First-principles data

| crystal | space group | system | method | result |
|---|---|---|---|---|
| K3SnB12Br15 | R3 | temperature: 300 | Boltzmann equation in PET-MAD, on a structure that the potential relaxed and DFT didn't | average phonon linewidth-to-frequency ratio at 300 K from the Boltzmann transport equation with a machine-learned interatomic potential 12.00 % |
| strontium copper oxide Sr3Cu4O8 | P21/c, No. 14 | temperature: 300 | Boltzmann equation in PET-OMat, on a structure that the potential relaxed and DFT didn't | average phonon linewidth-to-frequency ratio at 300 K from the Boltzmann transport equation with a machine-learned interatomic potential 3.94 %; κC/(κP + κC) at 300 K (phonon BTE, ML potential) 23.76 %; proportion of heat-carrying phonon scattering due to 4-phonon interactions at 300 K (Peierls-Boltzmann equation, machine-learning force field) 14.1 %; Λ50 at 300 K (phonon BTE, MLIP) 7.9 nm |
| cesium cadmium selenide Cs2CdSe16 | P-4b2, No. 117 | temperature: 300 | Boltzmann equation in PET-MAD, on a structure that the potential relaxed and DFT didn't | average phonon linewidth-to-frequency ratio at 300 K from the Boltzmann transport equation with a machine-learned interatomic potential 24.75 % |
| TaVO4 | I41md | temperature: 300 | Boltzmann equation in PET-OMat, on a structure that the potential relaxed and DFT didn't | average phonon linewidth-to-frequency ratio at 300 K from the Boltzmann transport equation with a machine-learned interatomic potential 1.92 %; κC/(κP + κC) at 300 K (phonon BTE, ML potential) 5.25 %; proportion of heat-carrying phonon scattering due to 4-phonon interactions at 300 K (Peierls-Boltzmann equation, machine-learning force field) 5.2 %; Λ50 at 300 K (phonon BTE, MLIP) 33.7 nm |
| copper uranium oxide Cu3UO6 | Pa-3, No. 205 | temperature: 300 | Boltzmann equation in PET-OMat, on a structure that the potential relaxed and DFT didn't | average phonon linewidth-to-frequency ratio at 300 K from the Boltzmann transport equation with a machine-learned interatomic potential 38.52 % |
| K3V5O14 | P31m | temperature: 300 | Boltzmann equation in PET-MAD, on a structure that the potential relaxed and DFT didn't | average phonon linewidth-to-frequency ratio at 300 K from the Boltzmann transport equation with a machine-learned interatomic potential 12.44 % |
| Ag6As4S9 | P21, No. 4 | temperature: 300 | Boltzmann equation in PET-OMAD, on a structure that the potential relaxed and DFT didn't | average phonon linewidth-to-frequency ratio at 300 K from the Boltzmann transport equation with a machine-learned interatomic potential 18.40 % |
| sodium barium iodide Na2BaI4 | Pnma, No. 62 | temperature: 300 | Boltzmann equation in PET-MAD, on a structure that the potential relaxed and DFT didn't | average phonon linewidth-to-frequency ratio at 300 K from the Boltzmann transport equation with a machine-learned interatomic potential 8.70 % |
| Cs3CuSiSe4 | Cm, No. 8 | temperature: 300 | Boltzmann equation in PET-MAD, on a structure that the potential relaxed and DFT didn't | average phonon linewidth-to-frequency ratio at 300 K from the Boltzmann transport equation with a machine-learned interatomic potential 8.59 % |
| Sr4GaAl5WO16 | I-4, No. 82 | temperature: 300 | Boltzmann equation in PET-MAD, on a structure that the potential relaxed and DFT didn't | average phonon linewidth-to-frequency ratio at 300 K from the Boltzmann transport equation with a machine-learned interatomic potential 16.45 % |